Calculated properties

monoclinic TlKGe2H6 (No. 6) was studied in PET-OMat-S (machine-learned potential), where its bulk elastic modulus equals 8 GPa.

orthorhombic NaCs3Te4 (No. 71) (uniaxial [001] strain of +1.6%, laterally clamped) was studied in r²SCAN, where its energy relative to the unstrained structure equals 0.985 meV atom⁻¹ and its uniaxial stress (tension positive) equals 0.434 GPa.

Nb4Co3Ni3Cu2 (Pm) (+0.8% biaxial strain in the (001) plane) was studied in HSE06, where its volume equals 12.9 Å^3/atom.

tetragonal PtRuW2 (No. 123) was studied in r²SCAN, where its bulk elastic modulus equals 329 GPa.

Within PBEsol, KFeO6I (P312) (at 5 GPa) is found to have a volume of 13.3 Å^3/atom.

Within PBEsol, CoPdNi3 (Imm2) (+1.2% uniaxial strain along [001]) is found to have a lattice parameter a of 2.542 Å, a b lattice parameter of 3.480 Å, a unit-cell edge length c of 12.84 Å, a density ρ of 9.981 g/cm³, a mean nearest-neighbour distance of 2.442 Å and a smallest first-neighbour distance of cobalt of 2.403 Å.

Within HSE06, Mo2FePt9 (P4/mmm) is found to have a magnetic moment per atom of 0.71 μB/atom.

Within r²SCAN, trigonal AlInCaF6 (No. 149) is found to have a CBM effective mass of 0.92 m0.

Within vdW-DF2, tetragonal Hg4CdS5 (No. 82) (remark: without LO-TO splitting) is found to have a highest optical phonon frequency at Γ of 243 1/cm.

Within HSE06, rhombohedral BiPb3O6 (No. 148) is found to have a theoretical Eg of 0.00 eV.

rhombohedral LiNaGe2Cl6 (No. 146) was studied in MACE-MPA-0 (machine-learned potential), where its volume equals 28.7 Å^3/atom.

Within HSE06, wolframite-type GaTaO4 (P2/c) (+1% biaxial strain in the (010) plane) is found to have a volume of 10.7 Å^3/atom.

Within HSE06, monoclinic Sr4Ba2N3H3 (No. 12) (biaxially strained by +1.5% in the (010) plane) is found to have a volume of 21.2 Å^3/atom.

triclinic VGaSe4 (No. 2) was studied in PBEsol, where its E_f equals -0.44 eV/atom.

Within HSE06+D3(BJ), monoclinic C2I4O2Pt2 (No. 15) (biaxially strained by -0.75% in the (001) plane) is found to have a theoretical Eg of 2.56 eV.

tetragonal NiTiSrAs2 (No. 119) was studied in MACE-MPA-0 (machine-learned potential), where its Hill shear modulus equals 28.73 GPa, its E_VRH equals 75.54 GPa, its stiffness matrix element C11 equals 125.7 GPa, its stiffness matrix element C12 equals 46.51 GPa, its stiffness matrix element C13 equals 45.60 GPa and its stiffness matrix element C33 equals 91.30 GPa.